Calculated properties

[r²SCAN] GaAs [F-43m], C on Ga's site at the Ga core of the 30° Shockley partial, Burgers vector 1/6⟨112⟩, line along ⟨110⟩, glide plane (111), core structure: glide set, with its core atoms paired along the line, one defect per 16.0 Å of line (remark: not checked against measurements; includes the potential of a charged line, which depends on the cell): +1/0 charge-state transition energy at the dislocation core, referenced to the bulk valence band edge = 0.73 eV